Computed values

[ωB97M-V//ωB97X-D3(BJ)] gas-phase reaction Mo((CH3)3CN)2(N(CH3)2)2 + SiH3OH → Mo((CH3)3CNH)((CH3)3CN)(N(CH3)2)2(OSiH3), second reactant: a molecular model of a lone silanol, in its smallest model; surface modeled: silica: Eckart tunneling coefficient of the highest-lying transition state at 100 °C = 2.4, Eckart tunneling coefficient of the highest-lying transition state at 200 °C = 1.7, Eckart tunneling coefficient of the highest-lying transition state at 300 °C = 1.5, Eckart tunneling coefficient of the highest-lying transition state at 400 °C = 1.3
[r2SCAN] interstitial O atom in the vicinity of the a-HfO2/a-InGa3Zn2O8 interface, in a-InGa3Zn2O8 1.0 Å from interface 2, nearest neighbours 1 Hf + 1 In + 2 O when q = +2, 2 Hf + 1 In when q = -2 (remark: one site in one model; a metastable level in HSE06; the glass itself may hold the carrier; the defect moves or rebonds away from this site; the same calculation in HSE06 missed its lab check): 0/-1 CTL referenced to the VBM of amorphous InGa3Zn2O8 = 1.66 eV